First-principles data

oxygen vacancy in amorphous indium–scandium oxide (In:Sc atomic ratio 5:1), Fermi energy at E_C, chemical potential set by ½O2 by HISS (remark: a learned potential made the glass; not checked against measurements; at some sites another trap is over 1 eV lower) => σ(E_f) over sites, q = 0 0.68 eV
interstitial oxygen in amorphous indium gallium zinc oxide (In:Ga:Zn = 10:1:1), Fermi energy at E_C, chemical potential set by ½O2 by r²SCAN (remark: a learned potential made the glass; not checked against measurements, and a related check on crystals missed) => σ(E_f) over sites, q = 0 0.20 eV